First-principles data

Calculations on a substitutional Na impurity at the Si site in wurtzite-derived BeN2Si (1 in 8) with r2SCAN+D3(BJ) yield a net spin moment of the cell of 3 μB and a largest spin moment on one atom of 0.522 μB.